Calculated properties

monoclinic HfO2 in P21/c, N on O's site next to Nb on Hf's site, charge +1, spin 1/2, on the O site with 3 Hf at a mean 2.08 Å, about C1 symmetry by r2SCAN on HSE06 geometries (remark: this charge is never the stable one) → net spin on all the Hf atoms -0.01 electrons, net spin on all the N atoms 0.81 electrons, net spin on all the Nb atoms -0.02 electrons, net spin on all the O atoms 0.22 electrons
a single Ir adatom on monolayer 1T-ZrS2 by GGA-PBEsol (remark: the same calculation in r2SCAN+rVV10 missed its lab check on barriers) → hopping diffusion barrier in the easiest direction 0.714 eV
transition state of the gas-phase protolysis WO2Cl2 + CH3C(O)OH → WO2(CH3C(O)O)Cl + HCl, on the singlet surface by ωB97X-D3(BJ) → H-Cl distance (forming bond) 1.31 Å, H-Cl Mayer bond order (forming bond) 0.89
2H-MoS2, missing S atom complexed with H in an interstitial position, 2H polytype, at the measured lattice, charge +1, atom: S with 3 Mo at 2.39 to 2.41 Å, 4.0 Å from the defect by r2SCAN ΔSCF (remark: such values missed their lab check, which had only other elements; less sure, as charge may have moved towards the hole) → core-level S 2p binding-energy shift (relative to the perfect crystal) 0.47 eV, final-state (screening) part of the S 2p shift (relative to the perfect crystal) -0.04 eV
intermetallic NiAl in Pm-3m, I in an interstitial position, energetically most favorable site, I supplied by HI precursor, H2 given off by RPBE on rescaled r2SCAN geometries (remark: not checked against measurements; the lowest interstitial has a host atom off its site, which may take a high barrier to reach; the small cell strains the interstitial, raising its energy) → solution energy (without zero-point energy) 9.16 eV, solution energy (with zero-point energy from r2SCAN) 9.18 eV
amorphous Ga-Zn oxide (Ga:Zn = 1:1), H atom (neighbours Zn at 1.62 Å (which has 3 O), Zn at 1.70 Å (3 O); nearest O at 2.59 and 2.84 Å) at an O vacancy holding one H (charge 0; as H on metal; the missing O was bonded to 1 Ga and 2 Zn; nearest metals Zn at 1.6 Å, Ga at 1.9 Å, Zn at 1.9 Å, Ga at 3.3 Å and Ga at 3.4 Å) by LAK on r2SCAN geometries (remark: not checked against measurements; a learned potential made the glass; this form is never the stable one in HSE06) → isotropic ¹H hyperfine coupling 163 MHz, principal ¹H hyperfine value (smallest in size) 160 MHz, principal ¹H hyperfine value (middle in size) 161 MHz, principal ¹H hyperfine value (largest in size) 170 MHz
amorphous multicomponent oxide with In, Ga and Zn cations in a mole ratio of 1:4:1, Ga atom (bonded to 5 O; 3.89 Å from the defect) at an O vacancy holding two H (charge 0; as two H on metals; the missing O was bonded to 1 In, 1 Ga and 2 Zn; nearest metals Zn at 1.9 Å, Zn at 2.0 Å, In at 2.2 Å, Ga at 2.3 Å and Ga at 3.6 Å) by r²SCAN (remark: such values missed their lab check; a learned potential made the glass; includes a lasting rearrangement of the glass) → quadrupole coupling C_Q of ⁷¹Ga -15.6 MHz, field-gradient asymmetry η 0.43
4H-SiC, Si-site P complexed with Si-site vanadium, 4H polytype, charge +1, spin 1/2, on the quasi-cubic site of Si and the quasi-cubic site of Si, about C1 symmetry, nucleus: Si with 4 C at 1.88 to 1.90 Å, 3.13 Å from the atom with the most spin, mean of 2 alike by HSE06 → net spin on the atom (in its Voronoi cell) 0.005 electrons, net s spin on the atom (in its PAW sphere) 0.002 electrons, net p spin on the atom (in its PAW sphere) 0.003 electrons
hydroxylated α-cristobalite SiO2(101) (single silanols, 4.9 OH/nm²), band of the bend of OH bonded to Hf (mixed with the torsion of OH bonded to Si; one mode per cell) at the reacting site after the step Hf-O-H* + AlMe3 → Hf-O-AlMe2* + CH4 (earlier: HfCl4 binds at O-H and loses Cl as HCl, then H2O replaces the grafted group's Cl with OH, releasing HCl (three times)), simulation cell of 1.6 nm² by rev-vdW-DF2 (remark: not checked against measurements; the product may have lower forms; less sure, as it couples to atoms that were held) → infrared intensity (per cell, field normal to the surface) 4.5 km/mol
rutile SnO2, O-site S, charge +1, spin 1/2, about C2v symmetry, nucleus: Sn with 6 O at 2.04 to 2.08 Å, 4.85 Å from the atom with the most spin, mean of 4 alike by DD-PBE0 on HSE06 geometries (remark: this charge is never the stable one) → net spin on the atom (in its Voronoi cell) 0.000 electrons
monoclinic Ga2O3, O-site Br, S = 1/2 center of charge +2 and roughly C1 symmetry, on the O site coordinated by 3 Ga at 1.91 Å on average by PBEsol on HSE06 geometries (remark: this charge is never the stable one) → net spin on all the Br atoms 0.25 electrons, net spin on all the Ga atoms 0.01 electrons, net spin on all the O atoms 0.74 electrons
Pt in Fm-3m, I–vacancy complex, vacancies in thermal equilibrium, I2 partial pressure of 1 bar, neglecting compound formation by PBEsol on rescaled r2SCAN geometries (remark: not checked against measurements; run without spin, though r2SCAN would give the crystal moments) → log10 of the solubility in I atoms per host atom (100 °C) -31.3, log10 of the solubility in I atoms per host atom (400 °C) -19.0, log10 of the solubility in I atoms per host atom (800 °C) -13.3
amorphous In-Zn oxide (In:Zn = 1:2), O atom (bonded to 3 In and 2 Zn at 2.15 to 2.53 Å), defect-free, quenched sample 7 by r2SCAN with semicore states (remark: such values missed their lab check; a learned potential made the glass) → quadrupole coupling C_Q of ¹⁷O -1.62 MHz
monoclinic ZrO2, Zr-site Al complexed with Zr-site Al, charge -1, spin 1/2, about C1 symmetry, nucleus: O with 1 Al at 1.96 Å and 2 Zr at 2.02 to 2.04 Å, 2.54 Å from the atom with the most spin by HSE06 (remark: this charge is never the stable one) → net p spin on the atom (in its PAW sphere) 0.028 electrons
gas-phase ligand exchange Zr(N(CH3)2)4 + AlCl3 → Zr(N(CH3)2)3Cl + Al(N(CH3)2)Cl2 by r2SCAN-D4//ωB97X-D3(BJ) (remark: not checked against measurements) → reaction enthalpy at 298 K -70.2 kJ/mol
amorphous Ga-Zn-O with Ga:Zn = 1:5, Zn atom (bonded to 4 O at 1.93 to 2.02 Å), defect-free, melt-quenched sample 6 by LAK on r2SCAN geometries (remark: such values missed their lab check; a learned potential made the glass) → quadrupole coupling C_Q of ⁶⁷Zn 30.2 MHz
GaP (gallium phosphide), Ga-site Re, total magnetization (μB): 1 for q = +1, 0 for q = 0 by r²SCAN (remark: such values missed their lab check) → relaxation energy (charge +1, from the geometry of charge 0) 0.08 eV, Huang Rhys factor (charge +1, from the geometry of charge 0) 2.9, effective phonon energy (charge +1, along the +1/0 configuration coordinate) 23 meV, relaxation energy (charge 0, from the geometry of charge +1) 0.08 eV, Huang Rhys factor (charge 0, from the geometry of charge +1) 2.9, effective phonon energy (charge 0, along the +1/0 configuration coordinate) 24 meV
amorphous In-Ga oxide (In:Ga = 1:1), 36 In atoms, defect-free, quenched sample 6 by LAK on r2SCAN geometries (remark: such values missed their lab check, which had only other elements; a learned potential made the glass) → mean size of the quadrupole coupling C_Q of ¹¹⁵In (over all) 216 MHz, mean size of the quadrupole coupling C_Q of ¹¹⁵In (over the 19 bonded to 5 O) 223 MHz, mean size of the quadrupole coupling C_Q of ¹¹⁵In (over the 15 bonded to 6 O) 200 MHz
bromellite (BeO), missing O atom, total magnetization (μB): 1 for q = +1, 0 for q = 0 by HSE06 → transition level above valence band (+1/0) 4.09 eV, transition level below conduction band (+1/0) 5.47 eV
Ge(110), with one H on each top Ge atom, etch step (*Ge)(*GeH)2Ge• + CH3F(g) → (*Ge)(*GeH)2GeF + CH3(g) (the dangling bond taking F from CH3F), 1.36 nm² cell by HSE06-D3(BJ)//r2SCAN+rVV10 with a CCSD(T) cluster correction (remark: this method missed its lab check on barriers; semilocal DFT tends to lower or remove radicals' barriers) → activation barrier (from the adsorbed state) 1.35 eV, transition-state energy (relative to the separated reactants) 1.20 eV, reverse barrier (from the adsorbed products) 1.33 eV, overall barrier (largest rise from any state to a later one, desorption included) 1.35 eV
C at the coincidence interface of Cu(111) with C-terminated 3C-SiC(-1-1-1), interfacial solute density of one atom per 0.72 nm², 13:9 surface cells in coincidence at 13.9°, SiC side strained by -1.4% and -1.4% by GGA-PBEsol (remark: the same calculation in r2SCAN missed its lab check; an idealized interface, with no sites tried inside the SiC) → Rice-Wang change in the work of separation per solute atom (negative if embrittling) (solute on the Cu fracture surface) -0.08 eV
amorphous Ga-Zn-O with Ga:Zn = 2:1, Zn atom (bonded to 4 O at 1.93 to 2.02 Å), defect-free, melt-quenched sample 6 by LAK on r2SCAN geometries (remark: such values missed their lab check; a learned potential made the glass) → quadrupole coupling C_Q of ⁶⁷Zn 12.3 MHz
Si–O bond-breaking reaction of SiF3-OGa(OH)2(H2O) (a molecular model of gallium silicate) with HF and H3O⁺ acting together in water, with 3 extra water molecules treated explicitly, 1 mol L⁻¹ preassembled etchant, via an associative pathway by r2SCAN-D4/SMD//B3LYP-D4 (remark: this method missed its lab check; the change with temperature is unreliable; the metal has fewer neighbors than in many solids, so may react far more easily than its film; the metal may hold too few waters; forms with a further bridge, which can be much lower, were left out) → log10 of the Eyring rate per bond in s⁻¹ (80 °C, 1 mol/L of preassociated etchant) 6.6
the gas-phase dissociation IrCp(NCMe) → IrCp + MeCN, NCMe: acetonitrile by B2GP-PLYP-D3(BJ)//ωB97X-D3(BJ) (remark: not checked against measurements) → bond dissociation energy at 0 K 3.26 eV
bixbyite In2O3 in Ia-3, Mo on In's site next to a vacancy of In, on the In site with 6 O neighbours at a mean 2.18 Å and the In site with 6 O neighbours at a mean 2.19 Å, net spin 1 μB at charge +1 and 0 μB at charge 0 by DD-r2SCAN (remark: one charge is never the lowest (negative U); the host also self-traps holes; from an extrapolated curve; such barriers missed their lab check, and real ones can be far lower) → classical capture barrier from the configuration-coordinate curves (hole capture at charge 0) 0.07 eV
wurtzite-type GaN with gadolinium substituted on 33.3% of the cation sites, (0001) layer under equibiaxial strain of +1%, one Ga32Gd16N48 special quasi-random cell, domain-wall-free polarity inversion through the h-BN-like layered structure by LDA (remark: the same calculation in r2SCAN+rVV10 missed its lab check; real films switch at far lower fields) → intrinsic coercive field from the path's steepest slope (forward) 27.6 MV/cm, intrinsic coercive field from the path's steepest slope (backward) 28.1 MV/cm
H_i near the SiO2/Si-strained Si0.75Ge0.25(110) interface, d = 2.2 Å from interface 1 into Si0.75Ge0.25, q = +1: 2 Si neighbours, q = -1: 1 Si neighbours by r²SCAN (remark: one site in one model; the same calculation in HSE06 missed its lab check) → transition level above valence band of Si0.75Ge0.25 (+1/0) 0.08 eV, transition level above valence band of Si0.75Ge0.25 (0/-1) 0.54 eV
amorphous In-Zn oxide (In:Zn = 5:1), O atom (neighbours In at 2.10 Å (which has 5 O), In at 2.11 Å (5 O), In at 2.14 Å (5 O); 1.68 Å from the defect) at an O vacancy (charge +2; the missing O was bonded to 3 In and 1 Zn; nearest metals In at 2.2 Å, In at 2.3 Å, Zn at 2.7 Å, In at 2.7 Å and In at 3.4 Å), 1 eV broadening, energy scale calibrated to ZnO's measured peak by r2SCAN with half a core hole (remark: not checked against measurements; a learned potential made the glass) → peak cross-section of the O K-edge absorption (1st of 3 peaks) 1.02 Mb, peak cross-section of the O K-edge absorption (2nd of 3 peaks) 0.92 Mb, peak cross-section of the O K-edge absorption (3rd of 3 peaks) 0.46 Mb
amorphous InGaZnO4, In atom (neighbours O at 2.06, 2.07, 2.16 and 2.21 Å; H at 1.84 Å; nearest metal In at 3.24 Å; 1.84 Å from the defect) at an O vacancy holding two H (charge 0; as one H on metal and a hydroxyl; the missing O was bonded to 3 In; nearest metals In at 2.0 Å, In at 2.2 Å, In at 2.3 Å, Zn at 3.0 Å and In at 3.2 Å) by r²SCAN (remark: such values missed their lab check, which had only other elements; a learned potential made the glass; includes a lasting rearrangement of the glass; the sign means little, as η is near 1) → quadrupole coupling C_Q of ¹¹⁵In -79 MHz, field-gradient asymmetry η 0.92
the gas-phase protolysis Ni(Me-amd)2 + HCOOH → Ni(Me-amd)(HCOO) + HMe-amd, HMe-amd: N,N'-dimethylacetamidine, Me-amd: N,N'-dimethylacetamidinate by transition-state theory with Eckart tunneling on ωB97M-V//ωB97X-D3(BJ) (remark: this method missed its lab check on rates; spin-contaminated; overstated, as the saddle lies below the reactants) → log10 of the rate constant in cm³ molecule⁻¹ s⁻¹ (100 °C, high-pressure limit) -10.1, log10 of the rate constant in cm³ molecule⁻¹ s⁻¹ (200 °C, high-pressure limit) -11.0, log10 of the rate constant in cm³ molecule⁻¹ s⁻¹ (300 °C, high-pressure limit) -11.6, log10 of the rate constant in cm³ molecule⁻¹ s⁻¹ (400 °C, high-pressure limit) -12.0
one Ti atom on free-standing single-layer trigonal-prismatic (1H) MoS2 with one top-face S vacancy, at 2% biaxial tensile strain by rev-vdW-DF2 on r2SCAN+rVV10 geometries (remark: not checked against measurements; assumes that the spin changes freely) → barrier to pass through the sheet from where it lands (from above) 3.73 eV, barrier to pass through the sheet from where it lands (from below) 1.58 eV
clean (10-10)-oriented GaN surface, C atom (bonded to 2 H, C and S) of intact adsorbed EtSH, θ = 1.01 nm⁻² by r2SCAN ΔSCF on r2SCAN+rVV10 geometries (remark: its lab check passed, but had no case like this; at best metastable, as a reacted form is lower) → core-level C 1s binding energy (from the vacuum level of the adsorbate-free surface, calibrated to one measured line) 291.10 eV